Task: estimate the RPBE//rev-vdW-DF2 result for chain-C6 adsorbed on Ni/Si-terminated NiSi(111) (chain-C6: a chain of bare carbon atoms) (remark: the same calculation in rev-vdW-DF2 missed its lab check; the surface itself rearranges).
Answer: formation energy relative to CH4(g) and H2(g) 13.23 eV

Task: estimate the r2SCAN result for an O atom (bonded to 2 Ga and 2 Zn; 2.84 Å from the defect) at an O vacancy holding two H (charge 0; as two H on metals; the missing O was bonded to 3 Zn; nearest metals Zn at 1.6 Å, Zn at 2.1 Å, Zn at 2.3 Å, Zn at 3.1 Å and In at 3.7 Å) in amorphous InGaZnO4 (cooled at 270 K/ps) (remark: such values missed their lab check; a learned potential made the glass).
Answer: ¹⁷O quadrupole coupling constant (C_Q) -2.81 MHz and asymmetry parameter η of the electric field gradient tensor 0.08